Calculated properties

formula	symmetry	functional	result
cubic Cu7Ag intermetallic	Fm-3m	GFN1-xTB (tight binding)	shear modulus (VRH average) 22.42 GPa; Young's modulus E in the Hill approximation 61.65 GPa; elastic stiffness c11 101.0 GPa; elastic stiffness c12 72.84 GPa; elastic stiffness c44 30.61 GPa; polycrystalline Poisson's ratio ν (Hill average) 0.375
cubic rubidium silver nickel fluoride (Rb2AgNiF6)	Fm-3m	PBEsol+SOC	D(E) averaged from about 0.2 eV below to about 0.2 eV above EF 0.152 states/eV per atom; largest local magnetic moment (spin contribution) 1.044 μ_B; largest single-atom μ_orb (magnitude) 0.096 μ_B